Formula, Symmetry, System, Theory, Remark, Result
α-quartz SiO2, P3221, "vacancy of Si next to interstitial H, charge 0, spin 1/2, about C1 symmetry, nucleus: O with 1 O at 1.33 Å, part of the defect and with the most spin", DD-PBE0 on HSE06 geometries, -, isotropic part of the ¹⁷O hyperfine tensor -62.4 MHz; electron–nuclear dipolar coupling constant T for ¹⁷O (A∥ = A_iso + 2T) -128 MHz; electric quadrupole interaction constant eQV_zz/h of O-17 20.9 MHz; Voronoi spin population of the atom 0.765 electrons
α-Al2O3, -, "defect pair of H at an interstitial site and a Si dopant on an Al site, charge +1, spin 1/2, about C1 symmetry, nucleus: O with 4 Al at 1.86 to 1.99 Å and 1 H at 2.02 Å, 2.02 Å from the atom with the most spin", PBEsol on HSE06 geometries, this charge is never the stable one, isotropic part of the ¹⁷O hyperfine tensor -40.4 MHz; electron–nuclear dipolar coupling constant T for ¹⁷O (A∥ = A_iso + 2T) -10.6 MHz; electric quadrupole interaction constant eQV_zz/h of O-17 2.00 MHz; Voronoi spin population of the atom 0.061 electrons
monoclinic HfO2, -, "Cu dopant on a Hf site, charge -2, spin 1/2, about C1 symmetry, nucleus: O with 1 Cu at 1.96 Å and 3 Hf at 2.12 to 2.23 Å, 1.96 Å from the atom with the most spin", r²SCAN on HSE06 geometries, in a test radical the isotropic part was over 25% off the all-electron value, isotropic part of the ¹⁷O hyperfine tensor -35.9 MHz; electron–nuclear dipolar coupling constant T for ¹⁷O (A∥ = A_iso + 2T) -10.3 MHz